HSE06@PBE predicts that H6Mg2Os (Fm-3m, cubic) (ε_biax = +3% in the (111) plane) has a calculated smallest valence-to-conduction band gap at the same k-point of 4.528 eV.
PBE predicts that BrClNa2 (R-3m, rhombohedral) has a calculated smallest valence-to-conduction band gap at the same k-point of 4.175 eV.
PBE0@PBE gives Ge7S2Se6Sn (Pm, monoclinic) (ε_biax = +0.8% in the (001) plane) a calculated smallest valence-to-conduction band gap at the same k-point of 1.863 eV.
HSEsol gives Al2PSb (P-4m2) a calculated smallest valence-to-conduction band gap at the same k-point of 1.202 eV.
HSE06@PBE predicts that Sr2ZrSnO6 (C2/m) (+0.75% biaxial strain in the (001) plane) has a calculated smallest valence-to-conduction band gap at the same k-point of 5.480 eV.
GW (G0W0 from PBEsol) gives cubic BiK3 a calculated smallest valence-to-conduction band gap at the same k-point of 0.759 eV.
PBEsol predicts that Pb7S2Se5 (C2/m, monoclinic) (remark: doubtful: the gap is so narrow that the bands may be crossed or inverted) has a calculated smallest valence-to-conduction band gap at the same k-point of 0.119 eV.
PBEsol gives O3SnZr (Pm-3m, cubic) a calculated smallest valence-to-conduction band gap at the same k-point of 1.687 eV.
r2SCANh gives SnGeSeS3 (P1) a calculated smallest valence-to-conduction band gap at the same k-point of 2.813 eV.
HSE06@PBE predicts that SeTeZn2 (R3m, rhombohedral) has a calculated smallest valence-to-conduction band gap at the same k-point of 1.361 eV. Measurements on ZnSe0.5Te0.5 (alloy, F-43m) find a band gap of 2.3 eV.
GW (G0W0 from PBE) gives GaIn2P3 (I-4m2, tetragonal) (ε_biax = -3% in the (001) plane) a calculated smallest valence-to-conduction band gap at the same k-point of 1.584 eV.
GW (G0W0 from PBE) predicts that Sc2YInO6 (R3) (+1.5% biaxial strain in the (0001) plane) has a calculated smallest valence-to-conduction band gap at the same k-point of 4.832 eV.
HSE06@PBE gives paraelectric LiNbO3 (R-3c, rhombohedral) (+3% [1-100] uniaxial strain) a calculated smallest valence-to-conduction band gap at the same k-point of 4.506 eV. When unstrained LiNbO3 (R3c) is measured, the smallest direct gap is 4.3 eV (single crystal, 298 K, direct transition).
GW (G0W0 from PBE) predicts that AlInN2 (P3m1, trigonal) (under an applied pressure of 15 GPa) has a calculated smallest valence-to-conduction band gap at the same k-point of 2.230 eV. When Al0.5In0.5N (alloy, wurtzite, P63mc) is measured, the optical gap is 2.56 eV (film, sputtered on sapphire, degenerate n-type 10^20-10^21 cm-3, Burstein-Moss shifted).
LDA gives BrClN2Th2 (P2_1/m, monoclinic) (+3% (001) biaxial strain, out-of-plane dimension fixed) a calculated smallest valence-to-conduction band gap at the same k-point of 2.846 eV.
HSE06@PBE gives SSeSn (I2_12_12_1, orthorhombic) a calculated smallest valence-to-conduction band gap at the same k-point of 2.416 eV.